Computed values

Calculations on vanadium (V, which isn't a vacancy) on Hf's site in monoclinic HfO2 (P21/c) (charge -1, spin 1, about C1 symmetry) with DD-PBE0 on HSE06 geometries yield a summed spin population Σρ(Hf) of 0.02 electrons, a summed spin population Σρ(O) of 0.09 electrons and a summed spin population Σρ(V) of 1.89 electrons.